[DFT-r2SCAN] a-InGaZnO4 (cooling rate 270 K/ps), O atom (bonded to 4 In; 3.43 Å from the defect) at interstitial H (charge -1; as H on metal; nearest metals In at 1.8 Å, In at 1.9 Å, In at 2.6 Å, Zn at 3.2 Å and In at 3.6 Å) (remark: such values missed their lab check; a learned potential made the glass; usually not the lowest form at this charge): electric quadrupole coupling constant C_Q of the O-17 nucleus = -1.40 MHz, quadrupole asymmetry parameter η = 0.71